Simulation summary

Calculations on the reaction Sb(CH3)3(g) → Sb(CH3)2* + CH3* (dissociative adsorption; Sb(CH3)2 goes to the As atom and CH3 to the Ga atom) at two bonded surface atoms (bare Ga and bare As) on clean (110)-oriented GaAs surface (periodic surface cell, 1.35 nm²) with r²SCAN+rVV10 yield a zero-point correction to the activation barrier (from the adsorbed state) of -0.06 eV, a zero-point correction to the transition-state energy (relative to the separated reactants) of 0.00 eV, a zero-point correction to the adsorption energy before reaction of 0.06 eV and a zero-point correction to the reaction energy (from the separated reactants to the product) of 0.03 eV.